DFT results

* amorphous oxide of In and Ga in the atomic ratio 2:1, O atom (bonded to 3 In and 1 Ga; 3.24 Å from the defect) at an O vacancy (charge +2; the missing O was bonded to 2 In and 2 Ga; nearest metals In at 2.1 Å, Ga at 2.2 Å, In at 2.2 Å, Ga at 2.5 Å and Ga at 3.7 Å): HSE06 on r2SCAN geometries (remark: such values missed their lab check; a learned potential made the glass) oxygen-17 quadrupolar coupling C_Q 1.92 MHz